Simulation summary

We ran r²SCAN on an O atom (bonded to 1 In, 1 Ga and 2 Zn; 2.47 Å from the defect) at an O vacancy (charge +2; the missing O was bonded to 3 In and 1 Zn; nearest metals In at 2.1 Å, Zn at 2.2 Å, In at 2.4 Å, In at 2.9 Å and Ga at 3.0 Å) in InGaZnO4 in the amorphous phase (remark: such values missed their lab check; a learned potential made the glass) and found that its ¹⁷O quadrupole coupling C_Q (eQV_zz/h) is 2.17 MHz and its asymmetry parameter of the nuclear quadrupole interaction is 0.77.